Calculated properties

Calculations on the (100) Zn5S3SeTe surface (Imm2) (6.0 Å thick layer) with GGA-PBE yield a mean nearest-neighbor separation of 2.362 angstrom, a slab thickness between the outermost nuclei of 4.717 angstrom and a shortest nearest-neighbor distance of 2.307 angstrom. Calculations on the (0001) omega-phase Ti surface (10.3 Å thick layer) with GGA-PBEsol yield a mean nearest-neighbor separation of 2.670 angstrom, a slab thickness between the outermost nuclei of 8.082 angstrom and a shortest nearest-neighbor distance of 2.602 angstrom. With GGA-PBEsol, we obtain for a (110) film of TiSnS4 (~8 Å thick, indexed on the ordered crystal's axes, outermost S replaced by Se) a mean nearest-neighbor separation of 2.403 angstrom, a thickness excluding van der Waals radii of 5.957 angstrom and a first-neighbor distance from a substitutional site to the film's host atoms of 2.485 angstrom. With GGA-PBEsol, we obtain for a (0001) film of Ti3In (ca. 7 Å thick, outermost indium exchanged for gallium) a mean nearest-neighbor separation of 2.830 angstrom, a thickness excluding van der Waals radii of 4.567 angstrom and a first-neighbor distance from a substitutional site to the film's host atoms of 2.835 angstrom. With GGA-PBE, we obtain for the (11-20) ordered CdS0.2Te0.8 surface (R3m) (6.9 Å thick layer) a mean nearest-neighbor separation of 2.732 angstrom, a slab thickness between the outermost nuclei of 5.118 angstrom and a shortest nearest-neighbor distance of 2.499 angstrom. Calculations on the (100) Hf4AuCu surface (C2/m) (11.4 Å thick layer) with GGA-PBE yield a mean nearest-neighbor separation of 2.840 angstrom, a slab thickness between the outermost nuclei of 9.274 angstrom and a shortest nearest-neighbor distance of 2.764 angstrom. With GGA-PBE, we obtain for the (11-20) surface of AlBN2 (P3m1) (4.3 Å film) a mean nearest-neighbor separation of 1.612 angstrom, a slab thickness between the outermost nuclei of 3.264 angstrom and a shortest nearest-neighbor distance of 1.423 angstrom. Calculations on the (010) ordered Zr0.5Ti0.5Si surface (P21/m) (3.7 Å thick layer) with GGA-PBEsol yield a mean nearest-neighbor separation of 2.519 angstrom, a slab thickness between the outermost nuclei of 2.082 angstrom and a shortest nearest-neighbor distance of 2.378 angstrom. With GGA-PBE, we obtain for the (10-10) HgS surface (P63mc) (11.0 Å thick layer) a mean nearest-neighbor separation of 2.506 angstrom, a slab thickness between the outermost nuclei of 10.49 angstrom and a shortest nearest-neighbor distance of 2.428 angstrom. Calculations on the (11-20) surface of ScZnAlO4 (R3m) (8.0 Å film) with DFT-LDA yield a mean nearest-neighbor separation of 1.875 angstrom, a slab thickness between the outermost nuclei of 6.599 angstrom and a shortest nearest-neighbor distance of 1.768 angstrom. Calculations on a sheet of MnBi2Se2Te2 (R3m) (1 layer) with PBE+D3(BJ) yield a mean nearest-neighbor separation of 2.865 angstrom, a thickness excluding van der Waals radii of 10.46 angstrom and a unit-cell parameter a of 4.146 angstrom. Calculations on the (100) NaFeAs surface (P4/nmm) (7.9 Å thick layer) with GGA-PBE (remark: doubtful) yield a mean nearest-neighbor separation of 2.487 angstrom, a slab thickness between the outermost nuclei of 6.932 angstrom and a shortest nearest-neighbor distance of 2.266 angstrom. With PBE+D3(BJ), we obtain for a sheet of GeSSe (P2/m) (thickness of 2 layers) a mean nearest-neighbor separation of 2.473 angstrom, a thickness excluding van der Waals radii of 8.958 angstrom and an average interlayer distance d of 5.876 angstrom. With GGA-PBEsol, we obtain for the (11-20) WSiC2 surface (P3m1) (9.3 Å thick layer) a mean nearest-neighbor separation of 1.895 angstrom, a slab thickness between the outermost nuclei of 7.940 angstrom and a shortest nearest-neighbor distance of 1.808 angstrom. With PBE+D3(BJ), we obtain for a sheet of MoSSe (P-3m1) (3 layers) a mean nearest-neighbor separation of 2.445 angstrom, a thickness excluding van der Waals radii of 15.70 angstrom and an average interlayer distance d of 6.229 angstrom. With GGA-PBE, we obtain for the (11-20) TiCu surface (P-6m2) (4.1 Å thick layer) a mean nearest-neighbor separation of 2.604 angstrom, a slab thickness between the outermost nuclei of 2.626 angstrom and a shortest nearest-neighbor distance of 2.528 angstrom. With GGA-PBE, we obtain for the (100) Au2InSb surface (P21/m) (11.2 Å thick layer) a mean nearest-neighbor separation of 2.820 angstrom, a slab thickness between the outermost nuclei of 9.364 angstrom and a shortest nearest-neighbor distance of 2.733 angstrom. Calculations on the (11-20) surface of InAlSb2 (R3m) (6.7 Å film) with DFT-LDA yield a mean nearest-neighbor separation of 2.689 angstrom, a slab thickness between the outermost nuclei of 5.134 angstrom and a shortest nearest-neighbor distance of 2.641 angstrom. With r²SCAN, we obtain for the (100) LaScAl2O6 surface (Imm2) (8.0 Å thick layer) a mean nearest-neighbor separation of 1.944 angstrom, a slab thickness between the outermost nuclei of 7.341 angstrom and a shortest nearest-neighbor distance of 1.783 angstrom. Calculations on the (100) surface of LiBiSeTe (Pmn21) (6.7 Å film) with GGA-PBEsol yield a mean nearest-neighbor separation of 2.776 angstrom, a slab thickness between the outermost nuclei of 4.741 angstrom and a shortest nearest-neighbor distance of 2.530 angstrom. With GGA-PBEsol, we obtain for the (0001) C40 NbSi2 surface (P6222) (4.4 Å thick layer) a mean nearest-neighbor separation of 2.543 angstrom, a slab thickness between the outermost nuclei of 2.327 angstrom and a shortest nearest-neighbor distance of 2.543 angstrom. With PBE+D3(BJ), we obtain for a sheet of As2Se3 (C2/m) (thickness of 2 layers) a mean nearest-neighbor separation of 2.529 angstrom, a thickness excluding van der Waals radii of 12.44 angstrom and an average interlayer distance d of 6.622 angstrom. Calculations on the (11-20) SnGeSTe surface (R3m) (8.3 Å thick layer) with GGA-PBEsol yield a mean nearest-neighbor separation of 2.576 angstrom, a slab thickness between the outermost nuclei of 6.353 angstrom and a shortest nearest-neighbor distance of 2.443 angstrom. Calculations on a sheet of TaSSe (P63mc) (1 layer thick) with PBE+D3(BJ) yield a mean nearest-neighbor separation of 2.514 angstrom, a thickness excluding van der Waals radii of 3.248 angstrom and a unit-cell parameter a of 3.373 angstrom.